Computed values

amorphous gallium-zinc oxide (1:2 Ga:Zn), O atom (bonded to 2 Ga and 2 Zn; to 1 Ga and 3 Zn without the defect; 3.72 Å from the defect) at an O vacancy (charge +2; the missing O was bonded to 1 Ga and 3 Zn; nearest metals Zn at 2.1 Å, Zn at 2.3 Å, Zn at 2.5 Å, Ga at 3.1 Å and Zn at 3.3 Å) / HSE06 on r2SCAN geometries (remark: such values missed their lab check; a learned potential made the glass; includes a lasting rearrangement of the glass) / quadrupole coupling C_Q of ¹⁷O -3.39 MHz
a-InGaZnO (In:Ga:Zn = 3:2:1), O atom (bonded to 3 Ga; 2.89 Å from the defect) at an O vacancy holding one H (charge -1; as H on metal; the missing O was bonded to 2 In and 1 Ga; nearest metals In at 1.9 Å, In at 2.1 Å, Ga at 2.4 Å, Ga at 3.3 Å and Ga at 3.4 Å) / DFT (r2SCAN) (remark: such values missed their lab check; a learned potential made the glass; it may ionize in a larger cell; metals trap two of the electrons, and in HSE06 such forms are almost never as stable as charge +1) / quadrupole coupling C_Q of ¹⁷O 5.13 MHz / field-gradient asymmetry η 0.31